{"formula": "amorphous indium gallium zinc oxide with an atomic ratio of In:Ga:Zn = 10:1:1", "case": "In atom (bonded to 5 O; to 6 O without the defect; 2.24 Å from the defect) at an O vacancy holding one H (charge -1; as H on metal; the missing O was bonded to 3 In; nearest metals Ga at 1.6 Å, In at 2.1 Å, In at 2.1 Å, In at 2.2 Å and In at 3.9 Å)", "xc": "r²SCAN", "remark": "such values missed their lab check, which had only other elements; a learned potential made the glass; it may ionize in a larger cell; metals trap two of the electrons, and in HSE06 such forms are almost never as stable as charge +1", "¹¹⁵In NMR quadrupolar coupling parameter C_Q [MHz]": -255, "EFG asymmetry parameter η": 0.85}
{"formula": "amorphous indium gallium zinc oxide with an atomic ratio of In:Ga:Zn = 4:2:3", "case": "In atom (bonded to 6 O; 2.61 Å from the defect) at interstitial H (charge -1; as a hydroxyl; nearest metals In at 2.6 Å, In at 2.7 Å, In at 3.0 Å, Zn at 3.0 Å and In at 3.2 Å)", "xc": "LAK on r2SCAN geometries", "remark": "such values missed their lab check, which had only other elements; a learned potential made the glass; metals trap two of the electrons, and in HSE06 such forms are almost never as stable as charge +1", "¹¹⁵In NMR quadrupolar coupling parameter C_Q [MHz]": 159}
{"formula": "amorphous indium gallium zinc oxide with an atomic ratio of In:Ga:Zn = 3:1:2", "case": "In atom (bonded to 5 O; 3.39 Å from the defect) at an O vacancy (charge 0; the missing O was bonded to 1 In, 1 Ga and 2 Zn; nearest metals Ga at 1.8 Å, Zn at 1.9 Å, Zn at 2.4 Å, In at 2.5 Å and In at 3.4 Å)", "xc": "r²SCAN", "remark": "such values missed their lab check, which had only other elements; a learned potential made the glass", "¹¹⁵In NMR quadrupolar coupling parameter C_Q [MHz]": 197, "EFG asymmetry parameter η": 0.51}
{"formula": "amorphous InGaZnO4 generated with a cooling rate of 3 K/ps", "case": "In atom (bonded to 5 O at 2.06 to 2.26 Å), quenched sample no. 2, free of defects", "xc": "HSE06 on r2SCAN geometries", "remark": "such values missed their lab check, which had only other elements; a learned potential made the glass", "¹¹⁵In NMR quadrupolar coupling parameter C_Q [MHz]": -231}